Compound & System & Method & Remark & Vibrational frequency of B in the fixed host (lowest of three modes) [cm⁻¹] & Vibrational frequency of B in the fixed host (middle of three modes) [cm⁻¹] & Vibrational frequency of B in the fixed host (highest of three modes) [cm⁻¹] \\
\hline
additional B atom in a-Ti$_{35}$Al$_{15}$N$_{50}$ & in one cell, at the highest saddle of the easiest endless path, with nearby atoms N 1.37, Ti 2.00, Ti 2.06, Ti 2.18, Ti 2.40 Å away & r2SCAN & a learned potential made the glass; no mode is imaginary here, as the unstable one also moves the host & 215 & 729 & 1128 \\
B at a subsurface interstitial site of Rh(110) & 1.6 B atoms/nm², lowest-energy site 2.15–4.3 Å below the surface & rev-vdW-DF2 & - & 635 & 638 & 638 \\